- gas-phase negative ion formation via e⁻ + CFBr₂I → CBr₂I + F⁻: CCSD(T)//ωB97X-D3(BJ) (remark: not checked against measurements) 0 K thermochemical threshold energy 0.98 eV